Within rev-vdW-DF2, Mo in place of one Si atom in the top plane of the Mo/Si-terminated tetragonal MoSi2(110) surface is found to have a height of Mo above the clean surface's top atoms of 0.18 Å, a displacement of Mo from the lattice site of 0.18 Å, a distance from Mo to the nearest Si of 2.58 Å, a distance from Mo to the nearest Mo of 2.63 Å, a Bader charge of Mo of 0.28 e and a largest displacement of a host atom of 0.11 Å.